missing O atom with F added, near the boundary of amorphous HfO2 on amorphous In3GaZn2O8, at a depth of 2.9 Å in amorphous In3GaZn2O8 from interface 1
functional: HSE06
remark: one site in one model; includes a wider rearrangement of the stack; a lower structure may be missing; not checked against measurements
DFT reaction energy of passivation against F2 molecules, EF at mid-gap in amorphous In3GaZn2O8 (negative values exothermic): -2.80 eV
reaction energy of passivation by HF with release of 1/2 H2, Fermi level at midgap of amorphous In3GaZn2O8 (negative = exothermic): 0.10 eV

V_O with 2 added F near the a-Al2O3/a-InGaZn4O7 interface, at a depth of 0.2 Å in amorphous InGaZn4O7 from interface 2
functional: HISS
remark: one site in one model; a lower structure may be missing; not checked against measurements
DFT reaction energy of passivation against F2 molecules, EF at mid-gap in amorphous InGaZn4O7 (negative values exothermic): -6.38 eV
energy change on passivating with 2 HF and liberating H2 (negative if exothermic), EF at mid-gap of amorphous InGaZn4O7: -0.30 eV

V_O–F complex near the a-Al2O3/bixbyite In2O3(001) interface, 0.0 Å inside the bixbyite In2O3 layer, measured from interface 1
functional: HSE06
remark: one site in one model; not checked against measurements
ΔE_rxn of passivation at EF = (Ec + Ev)/2 of bixbyite In2O3 (reference: F2 molecules, negative = exothermic): -4.67 eV
passivation reaction energy (negative if exothermic) from HF, releasing 1/2 H2 (Fermi level at mid-gap of bixbyite In2O3): -1.76 eV

V_O with 2 added F near the a-Al2O3/a-InGaZnO4 interface, at a depth of 0.6 Å in amorphous Al2O3 from interface 1
functional: r2SCAN
remark: one site in one model; a lower structure may be missing; includes a wider rearrangement of the stack; not checked against measurements
DFT reaction energy of passivation against F2 molecules, EF at mid-gap in amorphous InGaZnO4 (negative values exothermic): -5.63 eV
energy change on passivating with 2 HF and liberating H2 (negative if exothermic), EF at mid-gap of amorphous InGaZnO4: 0.00 eV

C dangling bond (backed by three Si) with added F near the interface of nitrided SiO2 on the polar faces of 4H-SiC, 1.0 Å into the 4H-SiC from interface 2, the C face, (000-1), of 4H-SiC against nitrided SiO2
functional: HSE06
remark: one site in one model; the site was built around H, so may be tight; a lower structure may be missing; not checked against measurements
passivation energy E_pass vs. F2 molecules at EF = Ev + Eg/2 of 4H-SiC (exothermic if negative): -2.79 eV
passivation reaction energy (negative if exothermic) from HF, releasing 1/2 H2 (Fermi level at mid-gap of 4H-SiC): 0.11 eV

regular Si-Si bond with added 2 F near the interface of SiO2 on Si(001), at a depth of 0.2 Å in amorphous SiO2 from interface 2
functional: HSE06
remark: one site in one model; not checked against measurements
passivation energy E_pass vs. molecular F2 (EF = Ev + Eg/2 of Si, exothermic if negative): -7.27 eV
passivation reaction energy (negative if exothermic) from 2 HF, releasing H2 (Fermi level at mid-gap of Si): -1.46 eV

missing O atom with F added, near the boundary of amorphous Al2O3 on amorphous In3GaZn2O8, at a depth of 6.7 Å in amorphous In3GaZn2O8 from interface 2
functional: HISS
remark: one site in one model; the defect moves or rebonds away from this site; a lower structure may be missing; not checked against measurements
DFT reaction energy of passivation against F2 molecules, EF at mid-gap in amorphous In3GaZn2O8 (negative values exothermic): -1.48 eV
reaction energy of passivation by HF with release of 1/2 H2, Fermi level at midgap of amorphous In3GaZn2O8 (negative = exothermic): 1.56 eV

V_O with 2 added F near the a-HfO2/a-InGa3Zn2O8 interface, at a depth of 2.0 Å in amorphous HfO2 from interface 1
functional: HSE06
remark: one site in one model; includes a wider rearrangement of the stack; a lower structure may be missing; not checked against measurements
DFT reaction energy of passivation against F2 molecules, EF at mid-gap in amorphous InGa3Zn2O8 (negative values exothermic): -3.76 eV
energy change on passivating with 2 HF and liberating H2 (negative if exothermic), EF at mid-gap of amorphous InGa3Zn2O8: 2.05 eV

an O vacancy with added F near the interface of amorphous SiO2 on amorphous InGaZnO4, 6.3 Å into the amorphous InGaZnO4 from interface 2
functional: HISS
remark: one site in one model; an unsure charge correction; a lower structure may be missing; not checked against measurements
DFT reaction energy of passivation against F2 molecules, EF at mid-gap in amorphous InGaZnO4 (negative values exothermic): -2.91 eV
reaction energy of passivation by HF with release of 1/2 H2, Fermi level at midgap of amorphous InGaZnO4 (negative = exothermic): 0.14 eV

DB_Ge (Ge2O back-bond configuration) with added F near the Al2O3/Ge(001) interface, at a depth of 0.2 Å in Ge, measured from interface 2 between its lower (001) face and Al2O3
functional: HSE06
remark: one site in one model; the site was built around H, so may be tight; a lower structure may be missing; not checked against measurements
passivation energy E_pass vs. molecular F2 (EF = Ev + Eg/2 of Ge, exothermic if negative): -3.16 eV
energy of the passivation reaction consuming HF and liberating 1/2 H2, for a Fermi level in the middle of the Ge gap (negative values exothermic): -0.25 eV

an O vacancy with added F near the interface of Si4O5N2 on Si(001), 0.3 Å into the amorphous Si4O5N2 from interface 1
functional: HSE06
remark: one site in one model; not checked against measurements
passivation energy E_pass vs. molecular F2 (EF = Ev + Eg/2 of Si, exothermic if negative): -3.62 eV
energy of the passivation reaction consuming HF and liberating 1/2 H2, for a Fermi level in the middle of the Si gap (negative values exothermic): -0.71 eV

V_O with 2 added F near the a-HfO2/a-InGaZn4O7 interface, at a depth of 2.7 Å in amorphous InGaZn4O7 from interface 1
functional: HISS
remark: one site in one model; includes a wider rearrangement of the stack; a lower structure may be missing; not checked against measurements
DFT reaction energy of passivation against F2 molecules, EF at mid-gap in amorphous InGaZn4O7 (negative values exothermic): -5.55 eV
energy change on passivating with 2 HF and liberating H2 (negative if exothermic), EF at mid-gap of amorphous InGaZn4O7: 0.53 eV

missing O atom with F added, near the boundary of amorphous HfO2 on amorphous In2O3, at a depth of 1.0 Å in amorphous HfO2 from interface 1
functional: r2SCAN
remark: one site in one model; a lower structure may be missing; not checked against measurements
DFT reaction energy of passivation against F2 molecules, EF at mid-gap in amorphous In2O3 (negative values exothermic): -3.82 eV
reaction energy of passivation by HF with release of 1/2 H2, Fermi level at midgap of amorphous In2O3 (negative = exothermic): -1.00 eV

As dangling bond (backed by one Al, one Ga and one In) with added F near the interface of Al2O3 on As-terminated In0.5Ga0.5As(001), 0.8 Å deep in In0.5Ga0.5As, measured from interface 2, its As-terminated (001) bottom face adjoining Al2O3
functional: HSE06
remark: one site in one model; the defect moves or rebonds away from this site; the site was built around H, so may be tight; a lower structure may be missing; the passivant doesn't stay bonded at the defect; not checked against measurements
passivation reaction energy Er (products minus reactants) using F2 molecules as the reference, with the Fermi level halfway between the In0.5Ga0.5As band edges: -3.30 eV
passivation reaction energy (negative if exothermic) from HF, releasing 1/2 H2 (Fermi level at mid-gap of In0.5Ga0.5As): -0.40 eV